{"compound": "CsCdCmSe3", "space_group": "Cmcm, orthorhombic", "method": "r2SCAN+rVV10", "calculated minimum direct band gap [eV]": 2.54}
{"compound": "Li2BeTiO4", "space_group": "I-4, tetragonal", "method": "HSE06", "calculated minimum direct band gap [eV]": 6.88, "calculated band gap with SOC [eV]": 6.80}
{"compound": "CsGdSeS", "space_group": "P-6m2, hexagonal", "method": "r2SCAN+rVV10", "calculated minimum direct band gap [eV]": 2.29}
{"compound": "Ra3MnO5", "space_group": "I4/mcm, tetragonal", "method": "HSE06", "calculated minimum direct band gap [eV]": 2.72, "calculated band gap with SOC [eV]": 2.67}
{"compound": "Ge2MoF8", "space_group": "P-1", "method": "HSE06", "calculated minimum direct band gap [eV]": 2.30}
{"compound": "CuHgPO4", "space_group": "C2/m, monoclinic", "method": "HSE06", "calculated minimum direct band gap [eV]": 3.80, "calculated band gap with SOC [eV]": 3.77}
{"compound": "Ba2TiVS6", "space_group": "P-3m1", "method": "HSE06", "calculated minimum direct band gap [eV]": 1.03}
{"compound": "Ba2Cu3F10", "space_group": "C2/m, monoclinic", "method": "HSE06", "calculated minimum direct band gap [eV]": 3.61}